DFT results

1. Σ5 (100) twist grain boundary in Cu with a vacancy at the tight site: LDA (VASP, on a learned potential's structure) mean segregation energy ΔE_seg per point defect -0.0722 eV, grain boundary energy 1.57 J m⁻²
2. S-doped Cu Σ5(310) grain boundary (interstitial site 1, 2× cell): r2SCAN mean segregation energy ΔE_seg per point defect -0.739 eV, grain boundary energy 0.676 J m⁻², GB expansion eGB 0.595 angstrom, specific resistance 0.4554 fΩ m²